compound & space group & system & theory & remark & result \\
\hline
spinel CdCr2Se4 & Fd-3m & - & GGA-PBE & doubtful: it includes the strain energy of another functional's geometry & E$_f$ -0.56 eV/atom \\
tetragonal dinickel boride & I4/mcm & Zn$_{Ni}$, 1 out of 16 & AM05 & - & density of states within about 0.4 eV of the Fermi energy 0.541 states/eV per atom \\